DFT results

According to HSE06 on r2SCAN geometries, an H atom (neighbours Zn at 1.62 Å (which has 3 O), Zn at 1.65 Å (2 O); nearest O at 2.71 and 2.84 Å) at an O vacancy holding two H (charge 0; as two H on metals; the missing O was bonded to 3 Zn; nearest metals Zn at 1.6 Å, Zn at 2.1 Å, Zn at 2.3 Å, Zn at 3.1 Å and In at 3.7 Å) in a-InGaZnO4 obtained at a quenching rate of 270 K ps⁻¹ (remark: such values missed their lab check, which had only other elements; a learned potential made the glass) has a C_Q(²H) of 0.073 MHz and an EFG asymmetry parameter η of 0.47.
At the r2SCAN+rVV10//rev-vdW-DF2 level, the reaction Ru(chd)(CO)3* → Ru(chd)(CO)2* + CO* on Al-terminated RuAl(100) (chd: 1,3-cyclohexadiene) (remark: this method puts whole depositions too far uphill; an adsorbed state has a lower form, perhaps behind a barrier) shows a reaction energy with each species adsorbed separately of -1.35 eV.
According to optB88-vdW//r2SCAN+rVV10, the reaction O-H* + HfCpCl3 → O-HfCl3* + CpH (HfCpCl3 = trichloro(cyclopentadienyl)hafnium) on a-Ta2O5 slab with 4.7 surface OH per nm² (1.27 nm² of surface per supercell) (remark: r2SCAN+rVV10 missed its lab check on barriers; one patch of a glass that a learned potential made; other bonds change too; the slab has a lower form) has a ΔE_TS (vs. separated reactants) of -0.81 eV.
According to B3LYP-D4/C-PCM, aqueous [GeF4-F]⁻ (initial state, bond at the dash not yet attacked) has a Ge–F_LG distance (LG: leaving group) of 1.768 Å.